{"formula": "cubic ErMg(100)/orthorhombic HfTe5(010) interface", "xc": "r2SCAN+rVV10", "work of separation W_sep [J m-2]": 2.60, "shortest nearest-neighbor distance across the interface [Å]": 2.84, "work function difference (ErMg minus HfTe5) [eV]": -1.41}
{"formula": "R3m BaTiO3(11-20) on Pca21 Bi2MoO6(100)", "xc": "r2SCAN+rVV10", "work of separation W_sep [J m-2]": 1.98, "shortest nearest-neighbor distance across the interface [Å]": 1.84}
{"formula": "trigonal Ba5Ta4O15(0001)/hexagonal ZnO(11-20) interface", "xc": "r2SCAN+rVV10", "work of separation W_sep [J m-2]": 0.888, "shortest nearest-neighbor distance across the interface [Å]": 2.01, "interface dipole (ID) [eV]": -2.00}
{"formula": "Fm-3m Ag(110) on Cmcm KCuO2(010)", "xc": "r2SCAN+rVV10", "remark": "this method failed a lab check: work of separation", "work of separation W_sep [J m-2]": 0.419}
{"formula": "P4/mbm V3B2(201) on Cmcm Zr3AlN(001)", "xc": "r2SCAN+rVV10", "work of separation W_sep [J m-2]": 3.85, "shortest nearest-neighbor distance across the interface [Å]": 2.11, "work function difference (V3B2 minus Zr3AlN) [eV]": 0.671}
{"formula": "rhombohedral NaScO2(10-14)/cubic Ge(100) interface", "xc": "r2SCAN+rVV10", "work of separation W_sep [J m-2]": 0.668, "shortest nearest-neighbor distance across the interface [Å]": 1.91, "interface dipole (ID) [eV]": -1.72}
{"formula": "F-43m HfPdSn(110) on Pnnm PtO2(010)", "xc": "r2SCAN+rVV10", "work of separation W_sep [J m-2]": 4.04, "shortest nearest-neighbor distance across the interface [Å]": 2.02, "interface dipole (ID) [eV]": -2.73}
{"formula": "P4/mmm TaRu(111) on Cmc21 MoP2(111)", "xc": "r2SCAN+rVV10", "work of separation W_sep [J m-2]": 4.09, "shortest nearest-neighbor distance across the interface [Å]": 2.29, "work function difference (TaRu minus MoP2) [eV]": -0.274}
{"formula": "trigonal HfTe2(0001)/rhombohedral GaGeTe(0001) interface", "xc": "r2SCAN+rVV10", "remark": "this method failed a lab check: work of separation", "work of separation W_sep [J m-2]": 0.285}
{"formula": "P63/mmc Hf(10-11) on P63/mmc Zr(10-11), fit 2", "xc": "r2SCAN+rVV10", "work of separation W_sep [J m-2]": 4.10, "shortest nearest-neighbor distance across the interface [Å]": 3.14, "work function difference (Hf minus Zr) [eV]": 0.0456}
{"formula": "cubic RuAl(100)/rhombohedral NaInS2(10-14) interface", "xc": "r2SCAN+rVV10", "remark": "this method failed a lab check: work of separation", "work of separation W_sep [J m-2]": 2.51}
{"formula": "rhombohedral Y6WO12(01-12)/orthorhombic Cu2ZnSiS4(110) interface", "xc": "r2SCAN+rVV10", "work of separation W_sep [J m-2]": 1.06, "shortest nearest-neighbor distance across the interface [Å]": 2.00, "interface dipole (ID) [eV]": -1.96}